Computed values

| Crystal | Symmetry | Method | Result |
|---|---|---|---|
| Nb2Pd3Ag | P4mm, tetragonal | DFT (PBEsol) | lowest optical phonon frequency at Γ (imaginary shown as negative) 77.06 1/cm |
| SrCaFeN2 | C2/m, monoclinic | DFT (r2SCAN) | directionally averaged hole effective mass (harmonic mean) 2.085 m_0; maximum spin magnetic moment on a single atom 2.817 Bohr magnetons |